DFT results

[PBEsol] La2TaN3O [Immm], (100) surface, 9.9 Å film: calculated band gap = 0.81 eV
[PBEsol] Ga5MnZr [P4/mmm, no. 123], Ta_{Zr}, 1 in 4 (remark: doubtful): density of states within about 0.4 eV of the Fermi level = 0.483 states/eV per atom, spin polarisation near the Fermi level = -3.41 %, net spin moment of the cell = 0.758 μB, largest spin moment on one atom = 1.491 μB